Computed values

| crystal | case | theory | remark | result |
|---|---|---|---|---|
| C2H5 adsorbed on Ir(111) precovered with 11.6 F per nm² | 1.03 nm² cell | rev-vdW-DF2 | - | net charge of the adsorbed species by Bader analysis 0.29 e; ΔΦ (after minus before adsorption) -0.78 eV; harmonic ν$_{max}$ of the adsorbate 3042 1/cm |
| MgCp2 adsorbed on fluorinated anatase TiO2(101), with 5.2 terminal F and 5.2 bridging F per nm² | coverage 0.86 per nm², intact | r2SCAN+rVV10 | partly dissociated, with a bond stretched by over 18%; the gap nearly closes, so it's sensitive to the cell and method | net charge of the adsorbed species by Bader partitioning 1.00 e; vacuum energy level shift on adsorption -1.35 eV; magnitude of the net Hirshfeld spin moment on the adsorbate 1.00 μ_B |
| WF6 adsorbed on bare Au(111) | coverage 0.86 per nm², intact | r2SCAN+rVV10 | the real surface's reconstruction is left out | net charge of the adsorbed species by Bader partitioning -0.17 e; change in surface work function due to the adsorbate 0.20 eV |
| CNH2 adsorbed on Mo/Si-terminated tetragonal MoSi2(110) | - | rev-vdW-DF2 | - | net charge of the adsorbed species by Bader analysis -1.61 e; ΔΦ (after minus before adsorption) at one adsorbate per 1.25 nm² -0.42 eV; harmonic ν$_{max}$ of the adsorbate 3428 1/cm |